HfScN [P3m1]
functional: r²SCAN
E_f: -1.4 eV/atom

AlGa4ScAs6 [P3m1]
functional: GGA-PBEsol
remark: doubtful
average electron effective mass: 0.07 m₀

SbInO3 [R3c]
functional: EV93
mean electronic dielectric constant ε∞: 4.591
orientationally averaged refractive index in the long-wavelength limit: 2.143
ne − no: -0.101

SnLa2BaO6 [R3]
functional: DD-r2SCANH
calculated direct gap Eg,dir: 6.114 eV

MgAs2 [P21/m]
functional: TASK
calculated Eg: 0.0 eV

HfSi5C6 [R3], +3% biaxial strain in the (0001) plane
functional: DSH
calculated direct gap Eg,dir: 3.230 eV

La2LuNi2 [Cmmm]
functional: BEEF-vdW
density of states within about 0.2 eV of the Fermi energy: 0.844 states/eV per atom
directionally averaged bare plasma frequency: 2.917 eV
(ρλ)_avg over directions: 19.82 10⁻¹⁶ Ω m²

PbHfSr4O8 [P2/m]
functional: HSE
mean atomic volume: 15 Å³ per atom

GaTa4Si [I422]
functional: GGA-PBEsol
E_f: -0.4 eV/atom

Sc2GeC [P63/mmc]
functional: r²SCAN
mean atomic volume: 17 Å³ per atom

K2Ag2ThS4 [C2/m]
functional: HSE
shortest Ag nearest-neighbour distance: 2.545 angstrom
longest Ag bond length in the first coordination shell: 2.920 angstrom

Ga2La3 [I4/mmm], +1.5% biaxial strain in the (001) plane
functional: HSE
density of states within about 0.2 eV of the Fermi energy: 1.013 states/eV per atom